Computed values

| Compound | Space group | Theory | Result |
|---|---|---|---|
| CaLa₂MgIr | P4/mmm | r2SCAN meta-GGA | average Bader volume of Ca 30.6 Å3; average Bader volume of La 34.2 Å3; average Bader volume of Mg 16.0 Å3; average Bader volume of Ir 51.4 Å3 |
| YPd8Pt4 | I4/mmm | r2SCAN meta-GGA | average Bader volume of Y 15.2 Å3; average Bader volume of Pd 16.4 Å3; average Bader volume of Pt 17.1 Å3 |
| Sc₄GeCSb | Cmcm | r2SCAN meta-GGA | average Bader volume of Sc 11.7 Å3; average Bader volume of Ge 36.9 Å3; average Bader volume of C 16.1 Å3; average Bader volume of Sb 39.9 Å3 |
| BiCu₂Te₂ | P6₃/mmc | r2SCAN+rVV10 | average Bader volume of Bi 24.0 Å3; average Bader volume of Cu 14.5 Å3; average Bader volume of Te 33.1 Å3 |
| orthorhombic bismuth ferrite | - | r2SCAN+U | average Bader volume of Bi 16.4 Å3; average Bader volume of Fe 7.5 Å3; average Bader volume of O 12.1 Å3 |
| Mg(NO₃)₂·2H₂O | P2₁/c | r2SCAN+rVV10 | average Bader volume of Mg 4.7 Å3; average Bader volume of N 5.5 Å3; average Bader volume of H 1.9 Å3; average Bader volume of O 14.8 Å3 |
| Na2MgTeS4 | Imma | r2SCAN meta-GGA | average Bader volume of Na 9.0 Å3; average Bader volume of Mg 5.9 Å3; average Bader volume of Te 19.6 Å3; average Bader volume of S 30.9 Å3 |
| RbAgThSe₃ | Cmcm | r2SCAN+rVV10 | average Bader volume of Rb 27.9 Å3; average Bader volume of Ag 21.2 Å3; average Bader volume of Th 21.7 Å3; average Bader volume of Se 35.3 Å3 |
| La₁₂MgAl₃ | P4/mmm | r2SCAN meta-GGA | average Bader volume of La 30.6 Å3; average Bader volume of Mg 30.0 Å3; average Bader volume of Al 36.6 Å3 |
| Na₃In₃USe₈ | R3̄m | r2SCAN+rVV10 | average Bader volume of Na 9.7 Å3; average Bader volume of In 16.7 Å3; average Bader volume of U 20.4 Å3; average Bader volume of Se 35.3 Å3 |
| GdAu2Si2 | I4/mmm | r2SCAN meta-GGA | average Bader volume of Gd 17.7 Å3; average Bader volume of Au 21.7 Å3; average Bader volume of Si 15.8 Å3 |
| Sr2Fe2OSe2F2 | I4/mmm | r2SCAN meta-GGA | average Bader volume of Sr 16.9 Å3; average Bader volume of Fe 10.8 Å3; average Bader volume of O 12.8 Å3; average Bader volume of Se 29.7 Å3; average Bader volume of F 13.8 Å3 |
| Ca₃NbO₆ | R3̄ | r2SCAN meta-GGA | average Bader volume of Ca 12.1 Å3; average Bader volume of Nb 8.9 Å3; average Bader volume of O 16.3 Å3 |
| C₂₀H₂₂N₈Pd | P1̄ | r2SCAN+rVV10 | average Bader volume of Pd 17.3 Å3; average Bader volume of C 9.2 Å3; average Bader volume of N 13.4 Å3; average Bader volume of H 6.7 Å3 |
| CuGeTe4 | C2/m | r2SCAN+rVV10 | average Bader volume of Cu 14.0 Å3; average Bader volume of Ge 18.5 Å3; average Bader volume of Te 29.6 Å3 |
| NaAlTe₂ | I4/mcm | r2SCAN+rVV10 | average Bader volume of Na 10.9 Å3; average Bader volume of Al 8.1 Å3; average Bader volume of Te 47.8 Å3 |